Q: What does WC give for KCrTe2 [R-3m]?
A: The largest spin moment on one atom is 2.929 μB.

Q: What does PBEsol+DMFT give for a (001) film of Hf2CoNi6 (about 12 Å thick (on the ordered crystal's own axes))?
A: The largest lasting moment of a d shell in the paramagnet is 0.425 μB, the largest instantaneous moment of a d shell is 1.468 μB and the mass enhancement of the quasiparticles is 1.569.

Task: estimate the GGA-PBEsol result for an atomically thin sheet of AsP [C2/m] (1L).
Answer: electron affinity 4.09 eV

Task: estimate the PET-OMat-S (machine-learned potential) result for a Ga3PdIr2(110) slab [P4/mmm] (film thickness 4.1 Å).
Answer: surface energy 1.34 J/m2

Task: estimate the optB88-vdW result for a neutral nitrogen-site vacancy (site 1 of 2) in In6N2P3Sb [Pm] (24-atom host supercell).
Answer: density of states within about 0.4 eV of the Fermi level 0.184 states/eV per atom

Task: estimate the r²SCAN result for antimony at the bismuth position (site 1 of 2) in Bi4SnLa8Te3 [R-3m] (1 of 8 replaced).
Answer: substitution energy -0.44 eV

Q: What does r²SCAN give for tin at the bismuth position in BiYO3 [C2/c] (1 of 8 replaced)?
A: The lattice constant a is 10.40 Å, the lattice constant b is 6.201 Å, the lattice constant c is 10.63 Å, the mean distance from the doped site to its 3 nearest neighbours is 2.064 Å and the change in volume per atom is -0.969 %.

Task: estimate the PET-OMAD-S (machine-learned potential) result for ScZrRuGa [P4mm].
Answer: lowest optical phonon at the zone centre (negative if imaginary) 132.8 cm⁻¹

Task: estimate the r²SCAN result for a thin film exposing the (10-10) face of Ga3Co2RhZr3 (approximately 12 Å thick, indexed in the ordered unit cell, with Ni on the outermost Co sites).
Answer: work function 4.04 eV

Task: estimate the r²SCAN result for cadmium at the tin position in SnNiLa3 [P63/mmc] (1 of 6 replaced).
Answer: substitution energy 1.01 eV

Q: What does r²SCAN give for Co2RhHf3 [P4/mmm]?
A: The density of states within about 0.4 eV of the Fermi level is 0.558 states/eV per atom, the spin polarisation near the Fermi level is 44.18 % and the largest spin moment on one atom is 1.520 μB.

Task: estimate the r2SCAN+D3(BJ)-ATM result for neutral antisite zinc on the titanium sublattice (site 2 of 4) in In2ZnTi9 [P4/mmm] (24-atom host supercell).
Answer: density of states within about 0.4 eV of the Fermi level 1.158 states/eV per atom